DFT results

Q: What does PBEsol give for an isolated sheet of Hf$_{4}$S$_{4}$TeSe$_{3}$ (remark: doubtful: the cell and its end members may not have kept one structure)?
A: The mixing energy relative to isostructural HfSTe and HfSSe sheets is 1.705 meV atom⁻¹.